DFT results

crystal  space group  case  measured  functional  remark  result
GdNiSi2  Cmcm  -  -  r2SCAN  -  calculated density 6.90 g cm⁻³; energy relative to competing phases -33 meV atom⁻¹; crystal binding energy relative to isolated atoms 5.35 eV/atom; density of states at the Fermi energy 0.35 per eV per atom
Pb4SBr6  Cm  -  -  HSE06  -  calculated minimum direct band gap 3.01 eV
BaWO4  P2_1/c, No. 14  (001) surface plane  -  r2SCAN  -  surface energy per unit area 0.5 J m-2
Zr8N5  P-4m2, No. 115  dilute Cu impurity  -  r2SCAN  -  solution energy of Cu 1.11 eV; solution energy of Cu referenced to its chemical potential at saturation 1.52 eV; relaxation volume of the Cu solute 14.6 Å^3; enthalpy of solution at saturation relative to that from the pure element 0.41 eV
Cu12SbO4(PO4)3  P3m1  -  -  r2SCANh  -  calculated electronic band gap 0.6 eV
CePdAs  P63/mmc  (10-12) surface  -  r2SCAN  -  energy of carbon adsorption with the regularized-restored SCAN (r²SCAN) functional 3.041 eV; r²SCAN adsorption energy of CH3 0.08 eV; atomic carbon adsorption energy minus CH3 adsorption energy from the r²SCAN meta-GGA 2.96 eV
wurtzite GaP  P63mc  (10-10) surface  GaP (F-43m): ionisation energy 6.05 eV, electron affinity 4 eV (300 K)  band alignment in G0W0 (on r2SCAN's bands)  -  quasiparticle ionisation energy (IE) from G_0W_0 6.05 eV; one-shot GW electron affinity at the most stable facet 3.68 eV
YAl3C3  P6_3/mmc, No. 194  -  -  r2SCAN  -  ω_max(Γ) without LO-TO splitting 854 cm-1
PrFe4B4  P4_2/n, No. 86  -  -  r2SCAN  4f moments left out  net magnetic moment μ 0.0 Bohr magnetons per atom
Ra3Nb4O13  C2/c, No. 15  -  -  HSE06  -  calculated minimum direct band gap 5.55 eV
CaB2O6  Immm  -  -  r2SCAN  -  calculated electronic band gap 4.4 eV
CsCu2TaSe4  Ama2, No. 40  -  -  r2SCAN+rVV10  -  mean atomic volume 27 Å^3/atom
BeZnSi2As4  I-4  Li on Zn's site  -  the study of a defect (r2SCAN, against HSE06's band edges)  -  defect formation energy E_f (E_F at midgap, most favorable chemical potentials) 0.31 eV; defect formation energy E_f (most stable site, E_F at mid-gap, growth conditions favoring the defect) 0.31 eV
Sc3GeC  Pm-3m, No. 221  (310) surface plane  -  r2SCAN  -  workfunction 3.1 eV
NaLaSn  P63/mmc  -  -  r2SCAN  -  E_f -0.7 eV/atom
ordered CuGa0.125Al0.875O2  R-3m, No. 166  -  -  B3LYP  -  net magnetic moment μ 0.0 Bohr magnetons per atom
V5B6  Cmmm, No. 65  -  -  r2SCAN+rVV10  -  calculated density 5.61 g cm⁻³; energy relative to competing phases 4 meV atom⁻¹; crystal binding energy relative to isolated atoms 6.58 eV/atom; density of states at the Fermi energy 0.34 per eV per atom
ErNiSn  Pnma, No. 62  (210) surface plane, ISPIN = 1  -  r2SCAN  -  surface energy per unit area 1.3 J m-2
DyIrAl  Pnma, No. 62  -  -  r2SCAN  4f moments left out  net magnetic moment μ 0.0 Bohr magnetons per atom
MnSiF6  R-3  -  -  HSE06  the magnetic order is undecided  net magnetic moment μ 0.0 Bohr magnetons per atom
YZrRu2  P4/mmm  -  -  PBEsol  -  E_f -0.5 eV/atom
ordered In0.5Ga0.5AlO3  C2/c, No. 15  -  -  HSE06  -  calculated minimum direct band gap 3.60 eV
Nd2NI3  C2/m, No. 12  (40-3) surface plane  -  r2SCAN+rVV10  -  surface energy per unit area 0.2 J m-2
AgSbBr4  P2/c, No. 13  V_{Sb}⁰ defect, Sb-rich growth conditions  -  r2SCAN+rVV10  -  formation enthalpy 3.3 eV